Calculated properties

r2SCAN meta-GGA gives Ta$_{4}$O$_{5}$ (P4$_{2}$/nmc, #137) (plane: (0 0 1), along: 1 0 0) an ideal strength τ$_{max}$ for (001)[100] shear of 21.0 GPa and a shear strain γ at the maximum of the stress–strain curve of 18 %.
PBEsol+DMFT at 600 K with a fixed double counting, paramagnetic predicts that SrRh$_{5}$As$_{2}$ (Immm, #71) has a paramagnetic DMFT band gap of 0.0 eV, a DMFT mass enhancement of 1.20, a Sommerfeld parameter γ per f.u. in dynamical mean-field theory (DMFT) of 11.9 mJ/(mol K²), a maximum instantaneous local moment along a single axis (DMFT) of 1.23 μB and a largest persistent on-site moment along one axis in the paramagnetic DMFT solution of 0.10 μB.
r2SCAN+rVV10 gives Mn$_{3}$ZrS$_{5}$ (Pmmm, #47) a calculated density of 3.87 g/cm³, an energy above the convex hull of competing phases of 229 meV atom⁻¹, a cohesive energy of the solid of 4.63 eV/atom and a N(E$_{F}$) of 0.18 per eV per atom.
r2SCAN+U gives Li$_{2}$CoO$_{2}$ (I4$_{1}$/acd, #142) a compression modulus of 93 GPa.
G₀W₀@HSE06 with spin-orbit coupling predicts that CdGaBiSe (R3m) (start: HSE06) has a G0W0 class margin of 0.52 eV.
r2SCAN meta-GGA gives PmUSn3 (Pmma) a formation energy from the elements of -0.5 eV/atom.
r2SCAN meta-GGA gives Zn$_{2}$In$_{2}$NbN$_{5}$ (Pna2$_{1}$, #33) a calculated density of 6.33 g/cm³, an energy above the convex hull of competing phases of 20 meV atom⁻¹ and a cohesive energy of the solid of 4.21 eV/atom.
r2SCAN meta-GGA gives YMnCoSi$_{2}$ (I$\bar{4}$m2, #119) a calculated density of 5.59 g/cm³, a cohesive energy of the solid of 4.96 eV/atom and a N(E$_{F}$) of 0.52 per eV per atom.
r2SCAN+U+rVV10 predicts that SnV2O5 (P21/c) has a formation energy from the elements of -2.3 eV/atom.
r2SCAN+rVV10 predicts that AlSiO$_{2}$(BO$_{3}$) (Pca2$_{1}$, #29) has a calculated E$_{g}$ of 6.1 eV.
r2SCAN+U predicts that NiP2O6 (C2/c) has a calculated E$_{g}$ of 4.7 eV.
r2SCAN meta-GGA predicts that the (110) facet of BiCr$_{2}$O$_{5}$ (P2$_{1}$2$_{1}$2$_{1}$, #19) has a γ$_{surf}$ of 0.9 J m-2.
r2SCAN meta-GGA gives Zr$_{4}$IrSi$_{4}$ (C2/m, #12) a formation energy from the elements of -1.1 eV/atom.
BEEF-vdW predicts that Al4SiC4 (P63mc) (compare: mixture) has a formation energy calculated with the BEEF-vdW functional of 0.010 eV/atom, a σ(ΔE$_{f}$) over the BEEF-vdW ensemble of 0.200 eV/atom, a spread of ΔE = E − E(competing-phase mixture) of 5 meV atom⁻¹ and a share of ensemble functionals that energetically favor it over the mixture of competing phases of 0.00 %.
r2SCAN meta-GGA gives ReCoCu2AuGe (P3m1) a V/N of 14 Å³/atom.
r2SCAN meta-GGA gives the (001) facet of LuMg(NO$_{3}$)$_{5}$ (P1, #1) (remark: may be polar) a γ$_{surf}$ of 0.3 J m-2.